First-principles data

r²SCAN+rVV10 predicts that In(EtCp) adsorbed on hydroxylated α-Al2O3(0001), with 15.3 bridging OH per nm² (undissociated, 0.73 molecules/nm²) has a closest-contact distance between adsorbate In and surface O atoms not bonded to each other of 2.79 Å and a largest change in In-C bond length on adsorption of 0.116 Å.